Computed values

With SOGGA, we obtain for InGa$_{4}$AlSb$_{6}$ in P3m1, No. 156 (-4.5% [11$\bar{2}$0] uniaxial strain, lateral dimensions fixed) (remark: without LO-TO splitting) a highest Γ-point phonon frequency of 337 cm⁻¹.

Calculations on YZrPb in P4/nmm, No. 129 with GGA-PBEsol (remark: without LO-TO splitting) yield a highest Γ-point phonon frequency of 205 cm⁻¹.

With GGA-PBEsol, we obtain for NbW$_{3}$ in P4/mmm, No. 123 (remark: without LO-TO splitting) a highest Γ-point phonon frequency of 263 cm⁻¹.

Calculations on SrCa$_{3}$Ge$_{4}$ in Cm, No. 8 (-2% uniaxial strain parallel to [100]) with PET-OMAD-S (machine-learned potential) (remark: without LO-TO splitting) yield a highest Γ-point phonon frequency of 213 cm⁻¹.